DFT results

compound; symmetry; functional; remark; hole mass (harmonic mean over directions) [m_e]
KNa2SbO4; I-42m; r2SCAN; doubtful; 4.454